{"compound": "CuCl", "space_group": "Fm-3m", "method": "SevenNet-0 (machine-learned potential)", "second-order elastic constant C11 [GPa]": 51.91, "second-order elastic constant C12 [GPa]": 63.86, "second-order elastic constant C44 [GPa]": 20.86}
{"compound": "K2CdF2I2", "space_group": "P4/mmm", "method": "SevenNet-l3i5+D3(BJ) (machine-learned potential)", "second-order elastic constant C11 [GPa]": 46.45, "second-order elastic constant C12 [GPa]": 19.05, "second-order elastic constant C13 [GPa]": 6.39, "second-order elastic constant C33 [GPa]": 32.27, "second-order elastic constant C44 [GPa]": -1.17}
{"compound": "cubic mercuric sulfate (HgSO₄)", "space_group": "F4̄3m", "method": "PBE", "remark": "doubtful: the cell is unstable against strain in DFT", "second-order elastic constant C11 [GPa]": 48.44, "second-order elastic constant C12 [GPa]": 51.82, "second-order elastic constant C44 [GPa]": -10.48}
{"compound": "cubic NbW₃", "space_group": "Pm3̄m", "method": "PBE", "remark": "doubtful: the cell is unstable against strain in DFT", "second-order elastic constant C11 [GPa]": -17.83, "second-order elastic constant C12 [GPa]": 381.7, "second-order elastic constant C44 [GPa]": -153.8}